OH-terminated SiO2(101) (α-cristobalite, single silanols, 4.9 OH nm⁻²), etch step (*O)3Si(CH3) + HCl(g) → (*O)3SiCl + CH4(g) (HCl replacing CH3), 1.63 nm² slab model by r2SCAN+rVV10 → Si-Cl distance at the transition state (a bond that the reaction forms) 2.60 Å, C-H distance at the transition state (a bond that the reaction forms) 1.16 Å, chlorine–hydrogen separation in the transition state for the bond that breaks 1.98 Å, silicon–carbon separation in the transition state for the bond that breaks 2.25 Å, lower bound for the imaginary wavenumber at the transition state 218 1/cm
Si(111) with one F bonded to every outermost Si atom, etch step (*Si)3Si• + HCl(g) → (*Si)3SiCl + H(g) (the dangling bond taking Cl from HCl), A = 1.15 nm² per surface cell by r2SCAN+rVV10 → Si-Cl separation at the saddle point (bond formed in the reaction) 2.20 Å, interatomic Cl-H distance in the activated complex (bond cleaved by the reaction) 1.71 Å, lower bound on the imaginary-mode wavenumber of the transition state 669 1/cm
Si0.5Ge0.5(100)-(2×1):Cl (one Cl per dimer atom), etch step (*Ge)2SiCl2 + HCl(g) → (*Ge)SiCl3 + *GeH (HCl breaking the Si-Ge back bond; once the site has reacted with 1 HCl), Si site with initial bond lengths Si-Cl 2.05, 2.07 Å and Si-Ge 2.40, 2.41 Å, breaking the 2.41 Å bond, 1.22 nm² cell by r2SCAN+rVV10 (remark: includes the strain of a crowded layer; one random arrangement of the alloy) → Si-Cl distance at the transition state (a bond that the reaction forms) 2.36 Å, Ge-H distance at the transition state (a bond that the reaction forms) 1.88 Å, chlorine–hydrogen separation in the transition state for the bond that breaks 1.73 Å, silicon–germanium separation in the transition state for the bond that breaks 2.53 Å, lower bound for the imaginary wavenumber at the transition state 836 1/cm